Computed values

| formula | method | result |
|---|---|---|
| hexagonal AlN(10$\bar{1}$0)/tetragonal Rb$_2$HgO$_2$(101) | r2SCAN+rVV10 | separation work 0.918 J/m^2; shortest distance across the interface 1.77 Å; dipole-induced potential shift at the interface 2.62 eV |
| fcc Cu(111)/orthorhombic NbB(010), coincidence cell 3 | r2SCAN+rVV10 | separation work 3.71 J/m^2; shortest distance across the interface 2.49 Å; Φ(Cu) − Φ(NbB) 0.792 eV |
| trigonal SrSb$_2$O$_6$(10$\bar{1}$2)/cubic Si(100) | r2SCAN+rVV10 | separation work 2.34 J/m^2; shortest distance across the interface 1.64 Å; dipole-induced potential shift at the interface -0.211 eV |
| hexagonal GaN(10$\bar{1}$0)/orthorhombic perovskite YScO$_3$(110) | r2SCAN+rVV10 | separation work 1.60 J/m^2; shortest distance across the interface 1.90 Å; dipole-induced potential shift at the interface 0.599 eV |